First-principles data

Task: estimate the DFT (LDA) result for Pt substituting for Ag (site 1 of 3) in Ba2Ag4Zn3Ga [C222] (1 in 12).
Answer: mean density of states in a window of roughly ±0.4 eV centred on EF 0.483 states/eV per atom

Q: What does HISS give for Ta4FeCo [I422]?
A: The computed Eg is 0.00 eV.

Q: What does DFT-r2SCAN give for substitutional La on the Hf site (LaHf) in HfSnO4 [Pmn21] (substitution level 1/4)?
A: The cell parameter a is 3.289 Å, the lattice constant b is 9.806 Å, the unit-cell parameter c is 4.829 Å, the doped-site bond distance d_avg, averaged over the 6 nearest neighbours is 2.342 Å and the volume change per atom is 5.683 %.

Task: estimate the OFR2 result for La2AlSi(100) [P21/m] (d_slab = 17.5 Å).
Answer: mean density of states in a window of roughly ±0.2 eV centred on EF 1.130 states/eV per atom

Q: What does DFT (LDA) give for the (10-10) surface of ScAgSe2 [P-3m1] (13.4 Å film)?
A: The conduction band minimum below the vacuum level is 4.86 eV.

Q: What does HISS give for rock-salt uranium monoarsenide?
A: The net spin moment is 1.41 μB per atom.

Task: estimate the SevenNet-0 (machine-learned potential) result for Mn6GeSi [Pm-3].
Answer: atomic volume 11.3 Å3/atom

Task: estimate the DFT (LDA) result for substitutional Bi on the Hg site (BiHg) (site 2 of 2) in MgHgZnS3 [P3m1] (substitution level 1/8) (remark: doubtful: the moment doesn't fit the electron count, so bands are partly filled on this k-mesh).
Answer: total magnetic moment per cell 0.555 Bohr magnetons and largest single-site spin moment (m_max) 0.033 Bohr magnetons